Simulation summary

vdW-DF2 gives Fe substituting for Ir in Ca3Ir2Ge4 (C2/m) (1 in 8) (remark: doubtful) a net spin moment of the cell of 0.050 μB and a largest spin moment on one atom of 0.061 μB.
OFR2 predicts that a lithium-for-silicon substitution (LiSi) in reidite (ZrSiO4) (1 in 4) has a net spin moment of the cell of 3 μB and a largest spin moment on one atom of 0.559 μB.
PBEsol gives a ruthenium-for-germanium substitution (RuGe) in perovskite ZnGeO3 (Pnma, No. 62) (1 in 8) a net spin moment of the cell of 2 μB.
PBEsol predicts that a nitrogen-for-oxygen substitution (NO) in Ba2YAuO6 (Fm-3m, No. 225) (1 in 24) has a net spin moment of the cell of 1 μB and a largest spin moment on one atom of 0.602 μB.